compound & space group & system & experiment & method & remark & magnetic moment per atom [Bohr magnetons per atom] \\
\hline
ScVTe4 & #187 & - & - & PBE+D3(BJ) & - & 0.16 \\
MgTiPBr & #25 & - & - & DFT-PBEsol & - & 0.47 \\
TiPtSe2Te2 & #164 & external pressure of 1 GPa & - & DFT (LDA) & - & 0.02 \\
MnBi2Se4 & C2/m & -1.5% biaxial strain in the (001) plane & - & DFT-HSE06 & - & 0.71 \\
hexagonal BaVSe3 & - & -1.5% equibiaxial strain in (0001) & - & DFT-PBE & - & 0.20 \\
MnFeCo & P3m1 & - & - & DFT-PBEsol & - & 0.06 \\
MoMn2BiO8 & C2/m & - & - & DFT-r2SCAN & - & 0.58 \\
CoS2 & Pa-3 & - & saturation moment per atom = 0.28 μB (ground state) & DFT-PBEsol & - & 0.28 \\
CoAgCu2 & #12 & - & - & DFT-PBE & - & 0.40 \\
W3Mo3Co7 & #160 & in the unit cell of Nb3Mo3Co7 & - & DFT-PBEsol & - & 0.11 \\
MnFePt6 & #123 & ε_biax = +1.6% in the (100) plane, all other strains zero & - & DFT-PBEsol & - & 1.11 \\
Li3Fe3PtO8 & #166 & - & - & rSCAN & not the ground state & 1.00 \\
alpha-MnS & - & external pressure of 6 GPa & - & r²SCAN+rVV10 & not the ground state; doubtful & 2.43 \\
NiBrI & #160 & +4.5% equibiaxial strain in (0001) & - & rev-vdW-DF2 & - & 0.00 \\
Fe2Pt3MnNi2 & #25 & - & - & DFT-PBEsol & not the ground state & 1.45 \\
CaZrMn2Co2 & #44 & - & - & DFT-r2SCAN & doubtful: it relaxed to a cell whose proportions differ from the given one's by over 8% & 1.30 \\
HfVO4 & #7 & - & - & DFT (LDA) & - & 0.17 \\
Heusler MnNi2Si & - & - & - & DFT-PBEsol & - & 0.92 \\
TiAuAg2 & #123 & - & - & DFT-PBE & - & 0.26 \\
FeSi & #194 & input structure: wurtzite (B4) & FeSi (phase not stated): saturation moment per atom = 0.1 μB (5 K, disordered alloy, per Fe atom, magnetisation measurements) & DFT-PBE & - & 0.76 \\
Mo2F5 & #15 & in the unit cell of Cr2F5 & - & DFT (LDA) & doubtful & 0.33 \\
ScCoNi2 & R-3m & - & - & DFT-PBE & - & 0.40 \\
PtCoNi6 & #123 & - & - & WC & - & 0.72 \\
NiCoPt2 & #65 & +1% equibiaxial strain in (010) & - & DFT-PBEsol & - & 0.84 \\
eskolaite (Cr2O3) & - & ε_biax = +1% in the (0001) plane, all other strains zero & - & LAK & - & 0.00 \\
Zr2VN3 & #12 & -1% equibiaxial strain in (001) & - & DFT-PBEsol & - & 0.00 \\
CoCu3 & C2/m & - & - & DFT (LDA) & - & 0.35 \\
Fe & Im-3m & started as bcc & saturation moment per atom = 2.2 μB (bcc, 0 K) & RPBE & - & 2.31 \\
ScMn2Sb2 & P-3m1 & - & - & DFT-PBE & - & 0.00 \\
KCu3MnS4 & P-43m & - & - & DFT (LDA) & - & 0.33 \\
MnCoSn2 & #191 & - & - & DFT-PBEsol & - & 0.51 \\
La2RuAlO6 & #87 & - & - & DFT (LDA) & - & 0.10 \\